{"compound": "rhombohedral boron monosulfide", "system": "oxygen at the sulfur position (O_S)", "method": "r2SCAN+rVV10 with HSE06 band edges", "unpaired electron count at charge 0": 0.00, "unpaired electron count at charge -1": 1}